Calculated properties

r²SCAN predicts that Sn5AuAg2P6 (space group #164) has a phonon mean-free-path at a normalised accumulated thermal conductivity of 0.5 at 300 K (Peierls–Boltzmann equation, r²SCAN) of 11.9 nm and a four-phonon scattering rate of heat-carrying phonons normalized to their total rate at 300 K (Boltzmann equation, r2SCAN functional) of 12.6 %.

r²SCAN predicts that Zn2HgSb3 (space group #61) has a phonon mean-free-path at a normalised accumulated thermal conductivity of 0.5 at 300 K (Peierls–Boltzmann equation, r²SCAN) of 60.7 nm, a lattice contribution to the thermal conductivity at 300 K (directional average, single isotope per element, r2SCAN + BTE) of 0.63 W/m-K and a four-phonon scattering rate of heat-carrying phonons normalized to their total rate at 300 K (Boltzmann equation, r2SCAN functional) of 16.4 %.

r²SCAN predicts that V3Na8KO3S9 (space group #36) has a phonon mean-free-path at a normalised accumulated thermal conductivity of 0.5 at 300 K (Peierls–Boltzmann equation, r²SCAN) of 12.0 nm and a four-phonon scattering rate of heat-carrying phonons normalized to their total rate at 300 K (Boltzmann equation, r2SCAN functional) of 25.4 %.

r²SCAN gives Mn3GeO8 (space group C2/m) a phonon mean-free-path at a normalised accumulated thermal conductivity of 0.5 at 300 K (Peierls–Boltzmann equation, r²SCAN) of 91.6 nm and a four-phonon scattering rate of heat-carrying phonons normalized to their total rate at 300 K (Boltzmann equation, r2SCAN functional) of 3.1 %.